DFT results

| Crystal | Space group | System | Method | Remark | Result | measured |
|---|---|---|---|---|---|---|
| orthorhombic Mo4NbW | Cmm2, No. 35 | - | WC | - | near-Fermi-level density of states (DOS, window half-width ≈ 0.2 eV) 0.526 states/eV per atom | - |
| rhombohedral GeSb2Te4 | R3m, No. 160 | +2% biaxial strain in (0001), no Poisson relaxation | hybrid DFT (HSE06) | - | calculated bandgap 0.41 eV | - |
| VHf2S3Se3 | P3m1 | - | DFT-PBEsol | doubtful: it includes the strain energy of another functional's geometry | E_f -1.26 eV per atom | - |
| RuGa2 | Fddd | at 4.5 GPa | hybrid DFT (HSE06) | - | calculated bandgap 0.59 eV | RuGa2 (Fddd) at ambient pressure: band gap = 0.42 eV (thermal gap) |
| Sr2Nb2O7 | C2/m | - | DFT (LDA) | - | electron band mass 1.96 m_e | - |
| trigonal S8TaTi2W | P3m1, No. 156 | - | vdW-DF-cx | doubtful: it includes the strain energy of another functional's geometry | E_f -1.38 eV per atom | - |
| orthorhombic InN4ScY2 | Pmm2, No. 25 | - | DFT-PBEsol | doubtful | mean electronic dielectric constant ε∞ 10.40; long-wavelength refractive index n∞ averaged over polarisation directions 3.225 | - |
| tetragonal Al3Cu4Ti | I4/mmm, No. 139 | - | r2SCAN-L | - | near-Fermi-level density of states (DOS, window half-width ≈ 0.2 eV) 0.547 states/eV per atom | - |
| orthorhombic Al5Bi3Se3 | Pmm2, No. 25 | - | SevenNet-l3i5 (machine-learned potential) | - | Debye temperature from elastic constants 158.1 K | - |
| rhombohedral K3SeTaTe3 | R3m, No. 160 | +2.4% strain along the [1-100] axis, no transverse cell relaxation | DFT-PBEsol | - | strain-induced change in total energy 1.167 meV per atom; applied uniaxial stress (σ > 0 for tension) 0.416 GPa | - |
| CoNiCd2 | P4/mmm | - | r2SCAN+rVV10 | doubtful | magnetization M 0.38 μ_B/atom | - |
| cubic Mg2PtZn | Fm-3m, No. 225 | - | DFT-PBEsol | - | atomic volume 16.0 Å3/atom | - |